Within DFT (PBEsol), interstitial C in a stack of monoclinic HfO2(010) sandwiched between TiN(001) electrodes (interface #1, 2.1 Å from the electrode's outermost atomic layer, 9.4×10¹³/cm²) (remark: one site in one model; the defect moves or rebonds away from this site; includes another atom's leaving its site; includes a wider rearrangement of the stack; only its sign was checked against measurements) is found to have an electron injection barrier shift (positive = EWF increase) of 0.82 eV.